Compound; Symmetry; Case; Theory; Electron affinity χ [eV]
Sr2MgS3; P-3m1; (10-10) surface, 3.5 Å film; r2SCAN; 2.52
BaMgO₂ (001) surface; Pnma; 18.0 Å film; vdW-DF; 1.44
KZrSe₂F (010) surface; P2₁/m; 7.7 Å film; r2SCAN; 3.26
NbVO₅ (010) surface; P2₁/m; 3.7 Å film; HSE06; 4.20
Pb₂SnSeTe₂ (112̄0) surface; P3m1; 8.9 Å film; MS0; 3.72
HfSeTe; Cm; sheet, 2 layers; r2SCAN; 4.85
TlCdSbBr6; P312; (11-20) surface, 14.3 Å film; HLE16; 4.91
MgCd₂Zn₂Se₅ (112̄0) surface; R3m; 8.3 Å film; optPBE-vdW; 4.29